Computed values

O6Pb2TaTi in P4/mmm, No. 123, +1.6% uniaxial strain along [110], other dimensions held / SCAN / density of states within about 0.2 eV of the Fermi level: 0.277 states/eV per atom / spin polarisation near the Fermi level: 54.34 %